DFT results

Formula; Space group; Method; Result
Mo4O4(PO4)5; Cc; r2SCAN+U; "average Bader charge of Mo 2.91 e; average Bader charge of P 3.91 e; average Bader charge of O -1.30 e"
Gd6NiCl10; P-1; r2SCAN+rVV10; "average Bader charge of Gd 1.70 e; average Bader charge of Ni -2.48 e; average Bader charge of Cl -0.77 e"
Y6BSe3S2; C2/m; r²SCAN; "average Bader charge of Y 1.74 e; average Bader charge of B -2.56 e; average Bader charge of Se -1.52 e; average Bader charge of S -1.66 e"
Sr3Fe2WO9; C2/m; r2SCAN+U; "average Bader charge of Sr 1.63 e; average Bader charge of Fe 1.91 e; average Bader charge of W 3.18 e; average Bader charge of O -1.32 e"
ScOsH5; Cmcm; r²SCAN; "average Bader charge of Sc 1.87 e; average Bader charge of Os 0.12 e; average Bader charge of H -0.40 e"
Pd7AuGa2; I4/mmm; r²SCAN; "average Bader charge of Pd -0.17 e; average Bader charge of Au -0.17 e; average Bader charge of Ga 0.68 e"
La2Cu2SnGe; P-6m2; r²SCAN; "average Bader charge of La 1.55 e; average Bader charge of Cu -0.44 e; average Bader charge of Sn -0.99 e; average Bader charge of Ge -1.21 e"
RbYF4; Cmcm; r²SCAN; "average Bader charge of Rb 0.92 e; average Bader charge of Y 2.39 e; average Bader charge of F -0.83 e"
Sn3SbF9; Pbcm; r²SCAN; "average Bader charge of Sn 1.62 e; average Bader charge of Sb 2.23 e; average Bader charge of F -0.79 e"
Cs2Ce2SnS6; C2/m; r2SCAN+rVV10; "average Bader charge of Cs 0.82 e; average Bader charge of Ce 1.96 e; average Bader charge of Sn 1.13 e; average Bader charge of S -1.11 e"
Ba3InTi2O9; P-3m1; r²SCAN; "average Bader charge of Ba 1.59 e; average Bader charge of In 1.98 e; average Bader charge of Ti 2.32 e; average Bader charge of O -1.26 e"
C4H6N4O; P21/c; r2SCAN+rVV10; "average Bader charge of C 0.88 e; average Bader charge of H 0.49 e; average Bader charge of O -1.29 e; average Bader charge of N -1.30 e"
Th2NiB10; Pbam; r²SCAN; "average Bader charge of Th 2.05 e; average Bader charge of Ni -0.07 e; average Bader charge of B -0.40 e"
YNiSn; Pnma; r²SCAN; "average Bader charge of Y 1.64 e; average Bader charge of Ni -0.88 e; average Bader charge of Sn -0.76 e"
KPbIF2; Cmcm; r²SCAN; "average Bader charge of K 0.87 e; average Bader charge of Pb 1.46 e; average Bader charge of I -0.72 e; average Bader charge of F -0.80 e"
ZrNi4B4; P42/nmc; r²SCAN; "average Bader charge of Zr 1.86 e; average Bader charge of Ni -0.09 e; average Bader charge of B -0.38 e"
BaIr3Sn2; P6/mmm; r²SCAN; "average Bader charge of Ba 1.31 e; average Bader charge of Ir -0.88 e; average Bader charge of Sn 0.67 e"
ScUSe3; Cmcm; r²SCAN; "average Bader charge of Sc 1.78 e; average Bader charge of U 1.85 e; average Bader charge of Se -1.21 e"
Zr2BBr2; R-3m; r2SCAN+rVV10; "average Bader charge of Zr 1.76 e; average Bader charge of B -2.15 e; average Bader charge of Br -0.68 e"
SrPdO3; C2221; r²SCAN; "average Bader charge of Sr 1.65 e; average Bader charge of Pd 1.43 e; average Bader charge of O -1.03 e"
NiSc7I12; R-3; r2SCAN+rVV10; "average Bader charge of Ni -2.76 e; average Bader charge of Sc 1.59 e; average Bader charge of I -0.70 e"
Sc6PdCu2; Immm; r²SCAN; "average Bader charge of Sc 1.11 e; average Bader charge of Pd -2.92 e; average Bader charge of Cu -1.88 e"
Ac(SH)S; P21/c; r2SCAN+rVV10; "average Bader charge of Ac 2.10 e; average Bader charge of H -0.03 e; average Bader charge of S -1.04 e"
Sr2Pd3Zn5; Ibam; r²SCAN; "average Bader charge of Sr 1.41 e; average Bader charge of Pd -0.93 e; average Bader charge of Zn -0.01 e"
Nb2Te3; C2/m; r2SCAN+rVV10; "average Bader charge of Nb 1.04 e; average Bader charge of Te -0.69 e"
RbCaInF6; Imma; r²SCAN; "average Bader charge of Rb 0.95 e; average Bader charge of Ca 1.68 e; average Bader charge of In 2.20 e; average Bader charge of F -0.81 e"
KHg(CN)2I; Cmcm; r2SCAN+rVV10; "average Bader charge of K 0.89 e; average Bader charge of Hg 0.74 e; average Bader charge of C 0.86 e; average Bader charge of N -1.38 e; average Bader charge of I -0.58 e"
NaNpTe2O8; P-1; r²SCAN; "average Bader charge of Na 0.91 e; average Bader charge of Np 2.99 e; average Bader charge of Te 2.43 e; average Bader charge of O -1.09 e"
PdIn6Bi2; P-62m; r2SCAN+rVV10; "average Bader charge of Pd -0.88 e; average Bader charge of In 0.26 e; average Bader charge of Bi -0.35 e"
YSc2Rh; Pnma; r²SCAN; "average Bader charge of Y 1.20 e; average Bader charge of Sc 0.93 e; average Bader charge of Rh -3.05 e"
Ag2HgI3Br; Cm; r2SCAN+rVV10; "average Bader charge of Ag 0.37 e; average Bader charge of Hg 0.50 e; average Bader charge of I -0.25 e; average Bader charge of Br -0.47 e"
Ag2MgCr2O8; Amm2; r²SCAN; "average Bader charge of Ag 0.86 e; average Bader charge of Mg 1.76 e; average Bader charge of Cr 2.16 e; average Bader charge of O -0.97 e"